compound  symmetry  case  method  remark  result
rock-salt GeS  -  2 GPa  vdW-DF  -  second-order elastic constant C11 157.7 GPa
WNi2  I4/mmm  on the lattice of NbNi2  PET-OMat-S (machine-learned potential)  -  second-order elastic constant C11 175.2 GPa; second-order elastic constant C12 233.2 GPa; second-order elastic constant C13 134.3 GPa; second-order elastic constant C33 349.0 GPa; second-order elastic constant C44 90.95 GPa
Bi3O  P63/mcm, no. 193  -  SevenNet-0 (machine-learned potential)  -  second-order elastic constant C11 65.11 GPa; second-order elastic constant C12 86.43 GPa; second-order elastic constant C13 36.14 GPa; second-order elastic constant C33 38.56 GPa; second-order elastic constant C44 -110.0 GPa
RuPdSi  P4/nmm, no. 129  -  SevenNet-0 (machine-learned potential)  doubtful: it relaxed to a cell whose proportions differ from the given one's by over 8%  second-order elastic constant C11 199.5 GPa; second-order elastic constant C12 180.8 GPa; second-order elastic constant C13 150.9 GPa; second-order elastic constant C33 278.6 GPa; second-order elastic constant C44 -56.40 GPa
CsNbO3  R3m, no. 160  -  vdW-DF-cx  doubtful: the cell is unstable against strain in DFT  second-order elastic constant C11 165.4 GPa; second-order elastic constant C12 49.47 GPa; second-order elastic constant C13 18.66 GPa; second-order elastic constant C33 171.4 GPa; second-order elastic constant C44 12.77 GPa
Ba2Ni3PtP8  P-4m2, no. 115  -  SevenNet-l3i5 (machine-learned potential)  -  second-order elastic constant C11 104.6 GPa; second-order elastic constant C12 111.3 GPa; second-order elastic constant C13 73.00 GPa; second-order elastic constant C33 130.1 GPa; second-order elastic constant C44 34.77 GPa
SiCl4  I-43m, no. 217  -  rVV10  -  second-order elastic constant C11 5.63 GPa; second-order elastic constant C12 7.10 GPa; second-order elastic constant C44 7.25 GPa
W2MoNi  Fm-3m, no. 225  -  BEEF-vdW  -  second-order elastic constant C11 246.6 GPa; second-order elastic constant C12 258.8 GPa; second-order elastic constant C44 119.7 GPa
Al9In3N2  P-3m1  -  PET-MAD-S 1.6 (machine-learned potential)  doubtful: the cell is unstable against strain in DFT  second-order elastic constant C11 68.60 GPa; second-order elastic constant C12 96.91 GPa; second-order elastic constant C13 65.30 GPa; second-order elastic constant C33 102.4 GPa; second-order elastic constant C44 25.51 GPa
MoAl2  I4/mmm  on the lattice of CoAl2  r2SCAN  doubtful: differences from other cells or methods may come from unequal k-meshes, smearings or other settings  second-order elastic constant C11 230.1 GPa; second-order elastic constant C12 422.4 GPa; second-order elastic constant C13 266.3 GPa; second-order elastic constant C33 421.8 GPa; second-order elastic constant C44 149.8 GPa
KIBr2  R-3m, no. 166  -  PET-OMat-S (machine-learned potential)  -  second-order elastic constant C11 4.44 GPa; second-order elastic constant C12 5.97 GPa; second-order elastic constant C13 6.38 GPa; second-order elastic constant C33 22.87 GPa; second-order elastic constant C44 -3.12 GPa
In2H2FBr3  P3m1, no. 156  -  PET-MAD-S 1.6+D3(BJ) (machine-learned potential)  -  second-order elastic constant C11 52.62 GPa; second-order elastic constant C12 101.4 GPa; second-order elastic constant C13 10.78 GPa; second-order elastic constant C33 33.86 GPa; second-order elastic constant C44 5.15 GPa
BaZnCu2P2  P-3m1  -  SevenNet-0 (machine-learned potential)  -  second-order elastic constant C11 106.3 GPa; second-order elastic constant C12 78.95 GPa; second-order elastic constant C13 57.53 GPa; second-order elastic constant C33 124.4 GPa; second-order elastic constant C44 10.23 GPa
ScRhH6  R-3m  on the lattice of YRhH6  r2SCAN  -  second-order elastic constant C11 110.7 GPa; second-order elastic constant C12 26.68 GPa; second-order elastic constant C13 24.56 GPa; second-order elastic constant C33 119.8 GPa; second-order elastic constant C44 -76.78 GPa
Hf6ZrTiAs2  P4/mmm, no. 123  -  PBEsol  doubtful: the cell is unstable against strain in DFT  second-order elastic constant C11 208.0 GPa; second-order elastic constant C12 52.59 GPa; second-order elastic constant C13 58.94 GPa; second-order elastic constant C33 159.1 GPa; second-order elastic constant C44 -30.14 GPa
W2MoRh  R-3m, no. 166  -  MACE-MPA-0 (machine-learned potential)  -  second-order elastic constant C11 248.9 GPa; second-order elastic constant C12 248.3 GPa; second-order elastic constant C13 184.9 GPa; second-order elastic constant C33 397.6 GPa; second-order elastic constant C44 -108.4 GPa